First-principles data

With Boltzmann equation in r2SCAN+rVV10, we obtain for Lu<sub>4</sub>C<sub>3</sub> in I-43d (temperature: 300) an average lattice thermal conductivity at room temperature from the Boltzmann transport equation with r2SCAN of 6.31 W m-1 K-1, a 300 K lattice thermal conductivity (LTC) in the lowest-κ direction from r2SCAN Boltzmann transport calculations of 6.31 W m-1 K-1, a r2SCAN Boltzmann-transport lattice thermal conductivity anisotropy (highest/lowest direction) at room temperature of 1.00, a mean phonon Γ/ω at room temperature (r2SCAN BTE) of 1.22 % and a Wigner coherence term as a fraction of the total lattice thermal conductivity at room temperature (r2SCAN, Boltzmann transport) of 7.25 %.
With Boltzmann transport with scattering in proportion to the density of states (r2SCAN's bands fitted to HSE06's, with spin-orbit coupling), we obtain for LaCa<sub>2</sub>GeN in P4/mbm (temperature: 300, bands: hse06) a S (undoped, T = 300 K, τ⁻¹ ∝ DOS) of 3 uV/K.
Calculations on a Sr<sub>7</sub>Ge<sub>5</sub>N<sub>4</sub>(20-1) slab in P2<sub>1</sub>/m with r2SCAN+rVV10 yield a work function φ of 2.75 eV.
With a thermal average over PBEsol's bands (fitted to HSE06's), we obtain for BaO in P63/mmc (carriers: electrons) a m*<sub>cond</sub> (electrons, HSE06 bands) of 0.428 m_0.
Calculations on Ru<sub>4</sub>Ag<sub>3</sub>Te<sub>8</sub>SeCl in Pmn2<sub>1</sub> with r2SCAN yield a formation energy from the elements of -0.33 eV/atom.
With PBEsol, we obtain for a Re<sub>2</sub>Ta<sub>2</sub>Ti(103) slab in I4/mmm a work function φ of 4.41 eV.
Calculations on Ru<sub>7</sub>Hf<sub>4</sub>As<sub>6</sub> in Amm2 with r2SCAN yield a bulk modulus B of 190 GPa.
With r2SCAN, we obtain for Hg<sub>2</sub>Lu in P6/mmm a V/N of 22.8 Å³ per atom.
With r2SCAN, we obtain for Zn<sub>3</sub>MgO<sub>4</sub> in P6<sub>3</sub>mc (temperature: 300) a maximum directional lattice thermal conductivity at room temperature from the Boltzmann transport equation with r2SCAN of 32.22 W m-1 K-1, an isotopically pure average lattice thermal conductivity at room temperature (r2SCAN, BTE) of 31.54 W m-1 K-1, a four-phonon (4ph) share of scattering among the phonons responsible for heat transport at room temperature from the Peierls–Boltzmann equation in r2SCAN of 8.4 %, a phonon mean-free-path at a normalised accumulated thermal conductivity of 0.5 at room temperature (Peierls–Boltzmann equation, r²SCAN) of 175.2 nm, a κ<sub>lat</sub> along the a axis at room temperature from the phonon Boltzmann equation in r2SCAN of 28.01 W m-1 K-1 and a lattice thermal cond. κ<sub>latt</sub> ∥ b (T = 300 K, r2SCAN, Boltzmann eq.) of 28.01 W m-1 K-1.
Calculations on Al<sub>4</sub>RhSrSi<sub>2</sub> in P4/mmm with r2SCAN, with independent particles yield an optical constant k of the film at 365 nm of 2.72 and a refractive index n of the film at 365 nm of 2.12.
Calculations on MgSi<sub>2</sub>P<sub>2</sub>Cl<sub>2</sub> in R-3m (temperature: 300, mass of: Cl, mass: 79.9) with Boltzmann equation in r2SCAN+rVV10, with Cl's mass set to 79.9 yield an average lattice thermal conductivity at room temperature (BTE, r2SCAN) with the atomic mass of one element changed of 22.36 W m-1 K-1, a phonon thermal conductivity κ<sub>ph</sub> in the highest-κ direction at room temperature, from the Boltzmann equation with r2SCAN and a modified mass for one element of 33.14 W m-1 K-1, a κ<sub>lat</sub> along the lowest-conductivity axis (T = 300 K, BTE, r²SCAN, mass of one atomic species changed) of 0.79 W m-1 K-1, a ratio of κ<sub>ph</sub> along the most conductive direction to that along the least conductive at room temperature with one element assigned a different mass (Boltzmann transport, r²SCAN meta-GGA) of 42.12, a direction-averaged κ<sub>L</sub> at room temperature without isotope scattering (r2SCAN phonon BTE, modified atomic mass for one element) of 23.26 W m-1 K-1 and an average frequency-normalised phonon broadening at room temperature from Boltzmann transport in r2SCAN with a modified mass for one element of 1.50 %.
With r2SCAN, we obtain for BaSF in P4/nmm a magnetic moment per atom of 0.00 μ_B/atom.
With r2SCAN+U, we obtain for Mn<sub>7</sub>Co<sub>3</sub>O<sub>11</sub> in P2<sub>1</sub> a bulk modulus B of 121 GPa.
With r2SCAN, we obtain for Mg<sub>5</sub>ZnNO<sub>10</sub>H<sub>7</sub>F<sub>4</sub> in P2<sub>1</sub> a formation energy from the elements of -2.01 eV/atom.
With r2SCAN, we obtain for Zn<sub>2</sub>Pd<sub>4</sub>As in P4/mmm a calculated E<sub>g</sub> of 0.00 eV.
Calculations on SrB2C8 in Pnna with HSE06 yield a calculated E<sub>g</sub> of 0.55 eV.